{"compound": "ordered Mg0.5Zn0.5O", "space_group": "Ima2, No. 46", "system": "+2.25% uniaxial strain along [010], other dimensions held", "method": "HSE06@PBE", "calculated energy band gap [eV]": 3.5, "measured": "Mg0.5Zn0.5O (alloy): band gap 4.5 eV (film, metastable solid solution)"}
{"compound": "lithium iron dioxide", "space_group": "I4_1/amd, No. 141", "method": "DFT-PBEsol", "crystal density [g/cm^3]": 4.430, "nearest-neighbor distance averaged over all atoms [Å]": 2.026, "length of lattice vector a [Å]": 5.806, "length of lattice vector c [Å]": 8.432, "mean bond length between the Fe site and its 4 nearest neighbours [Å]": 1.998, "measured": "LiFeO2 (cubic, Fm-3m): density 4.368 g/cm³ (single crystal)"}
{"compound": "PbZnSiS4", "space_group": "R3m, No. 160", "system": "at 3 GPa", "method": "PBE+D3(BJ)", "volume [A^3/atom]": 20}
{"compound": "ordered Zr0.5Ti4.5Ge3", "space_group": "Amm2, No. 38", "system": "+1.6% biaxial strain in the (010) plane", "method": "vdW-DF-cx", "near-Fermi-level density of states (DOS, window half-width ≈ 0.4 eV) [states/eV per atom]": 0.757}
{"compound": "CdZnO2", "space_group": "Pmc21", "system": "+3% uniaxial strain along [001]", "method": "DFT-PBE", "remark": "doubtful: the gap is so narrow that the bands may be crossed or inverted", "calculated minimum direct band gap [eV]": 0.085}
{"compound": "baddeleyite-type titanium(IV) oxide", "space_group": "P2_1/c, No. 14", "system": "+3% biaxial strain in the (100) plane, other dimensions held", "method": "rSCAN", "calculated minimum direct band gap [eV]": 2.693, "measured": "unstrained TiO2 (anatase, I41/amd): smallest direct gap 3.5 eV"}
{"compound": "BaSr2V2O6", "space_group": "C2/m, No. 12", "method": "PBE+U", "ΔEf [eV/atom]": -2.8}
{"compound": "GaAlBN3", "space_group": "Cm", "method": "DFT (LDA)", "remark": "doubtful: it includes the strain energy of another functional's geometry", "ΔEf [eV/atom]": -0.8}
{"compound": "ordered Zr0.75Ti0.25S2", "system": "ultrathin sheet", "method": "PET-OMat-S+D3(BJ) (machine-learned potential)", "ΔEf [eV/atom]": -1.5}
{"compound": "VCu6Sn6", "space_group": "Cmmm", "method": "DFT-PBE", "volume [A^3/atom]": 18}
{"compound": "SnGe2Te3", "space_group": "Cm, No. 8", "method": "DFT-PBEsol", "length of lattice vector a [Å]": 14.14, "lattice parameter b [Å]": 4.247, "length of lattice vector c [Å]": 6.082, "crystal density [g/cm^3]": 6.466, "nearest-neighbor distance averaged over all atoms [Å]": 2.871, "β angle of the conventional unit cell [degrees]": 114.6}
{"compound": "MoSeTe", "space_group": "P-6m2, No. 187", "method": "optB88-vdW", "ΔEf [eV/atom]": -0.4}